DFT results

Formula & Space group & System & Functional & Remark & Result \\
\hline
YCoGa$_5$ & P4/mmm, #123 & fixed UCoGa$_5$ cell & BEEF-vdW & - & DOS near E$_F$ (about ±0.2 eV) 0.311 states/eV per atom \\
Ni$_4$Mn$_3$Fe & I4/mmm, #139 & - & r2SCAN-L & doubtful: it includes the strain energy of another functional's geometry & E$_{form}$ -0.1 eV per atom \\
Sr$_2$Au$_2$Bi & P4/mbm, #127 & - & MACE-MPA-0 (machine-learned potential) & - & lowest optical-branch frequency at the BZ center (negative for an imaginary mode) 29.53 1/cm \\
Zr$_2$Sn$_2$S$_5$Se$_3$ & P3m1, #156 & under 2 GPa & DFT (LDA) & - & theoretical E$_g$^dir 1.130 eV \\
Li$_4$OBr$_2$ & I4/mmm, #139 & under biaxial strain of +2% in the (110) plane & DFT (PBEsol) & - & mean atomic volume 15 Å³ per atom \\
HfPd & P4/nmm, #129 & under biaxial strain of +1.5% in the (110) plane & hybrid DFT (HSE06) & doubtful & mean carrier speed at the Fermi energy 3.045 10⁵ m/s \\
NiCu2Sn4 & C2/m & - & DFT (PBEsol) & - & DOS near E$_F$ (about ±0.2 eV) 0.351 states/eV per atom; G$_{VRH}$ 40.10 GPa; polycrystalline Young's modulus (Hill) 105.3 GPa; ν$_H$ 0.313; polycrystalline P-wave velocity 4.178 km s⁻¹; transverse acoustic velocity v$_T$ in polycrystalline form 2.180 km s⁻¹ \\
Nb$_4$FeIr$_3$ & I4/mmm, #139 & - & SevenNet-0 (machine-learned potential) & - & lowest optical-branch frequency at the BZ center (negative for an imaginary mode) -43.08 1/cm \\